DFT results

indium phosphide, silicon-vacancy pair (Si_{In}–Va_{In}), C1 geometry, q = -1; PBEsol at r2SCAN's lattice; average Si–P bond length (4 bonds of the defect Si, 64-site supercell, single k-point): 2.320 Å